DFT results

* WMo9 (P4/mmm), (110) surface, 6.6 Å film: GGA-PBEsol (remark: doubtful) near-Fermi-level density of states (DOS, window half-width ≈ 0.2 eV) 0.850 states/eV per atom
* CaTl2HgF6 (P1), neutral Tl vacancy (6-fold site), 30-atom cell: r²SCAN+rVV10 total spin moment m_s of the cell 1 μB, max. atomic spin moment m_s 0.359 μB
* In2AlPSb2 (P3m1), neutral In vacancy (site 2 of 4), 48-atom cell, from the pure elements: GGA-PBEsol formation enthalpy 2.02 eV
* GeSi3C3Sn (Amm2), boron-for-carbon substitution (BC) (4-fold site), 1 in 12: r²SCAN ΔE_sub -0.13 eV
* Ni2RhTe6 (P-31m): PET-OMat-S (machine-learned potential) (remark: without LO-TO splitting) ω_max(Γ) 215 cm^-1
* SnNa2GeF4Br2 (Pm): HSE mean atomic volume 20.7 A^3/atom
* In3CuIr2Mg3 (P-62m): r²SCAN formation energy from the elements -0.25 eV/atom
* Al4SnO7 (Pmn21), bismuth-for-tin substitution (BiSn), 1 in 4: GGA-PBEsol ΔE_sub 2.02 eV
* In8TeS2Se5 (Pm), 2D form, 2 layers: HISS calculated minimum direct band gap 2.185 eV
* Co2Sc5As (Fmmm), neutral cobalt vacancy (VCo), 32-atom cell: HSEsol near-Fermi-level density of states (DOS, window half-width ≈ 0.4 eV) 0.635 states/eV per atom
* AuPt2Ba6 (P-31m): BEEF-vdW near-Fermi-level density of states (DOS, window half-width ≈ 0.4 eV) 0.726 states/eV per atom
* Ir8Fe (I4/mmm), (110) face, 11.4 Å film: MACE-MPA-0 (machine-learned potential) surface energy per unit area 2.66 J/m²
* Ga2Au3Ba (P6/mmm), platinum-for-gold substitution (PtAu), 1 in 18: HSE ΔE_sub -0.84 eV
* Y4As3Te (Pmmm), phosphorus-for-tellurium substitution (PTe), 1 in 4: PET-OMAD-S (machine-learned potential) ΔE_sub -0.55 eV
* Sn5Ge7 (P3m1), B substituting for Ge (site 1 of 7), 1 in 21: LDA (remark: doubtful: it includes the strain energy of another functional's geometry) ΔE_sub 1.58 eV
* Ge2Si5C5 (P3m1), tin-for-silicon substitution (SnSi) (site 3 of 5), 1 in 20: rMS-RPBEl (remark: doubtful: it includes the strain energy of another functional's geometry) ΔE_sub 0.73 eV
* TiNb2Ru3 (P-3m1), (10-10) surface, 7.6 Å film: r²SCAN surface energy per unit area 2.43 J/m²
* WZn2O4 (C2/c), (001) face, 4.3 Å film: WC (remark: doubtful: the cells may differ in a second way, such as a distortion that only some of them made, so their differences needn't come from the stated change) valence band maximum below the vacuum level 4.97 eV
* Y2GeAs (Cmcm), (001) face, 6.0 Å film: r²SCAN mean nearest-neighbor separation 2.741 angstrom, extent of the slab's atomic coordinates along the surface normal 4.219 angstrom, shortest interatomic contact 2.576 angstrom
* SnZrS4 (Pmc21), 2D form, 1 layer: rVV10 valence band maximum below the vacuum level 6.72 eV
* VAu3 (P63/mmc), (0001) surface, 9.2 Å film: r²SCAN (remark: not the ground state) work function φ 4.70 eV
* SnCrO2 (P63/mmc): rev-vdW-DF2 near-E_F spin polarization 34.62 %, max. atomic spin moment m_s 2.860 μB
* PtIrGe4, (110)-oriented film, about 8 Å thick: TM work function φ 4.80 eV
* CsRbPb2Bi2 (Imm2): GGA-PBEsol (remark: without LO-TO splitting) ω_max(Γ) 91 cm^-1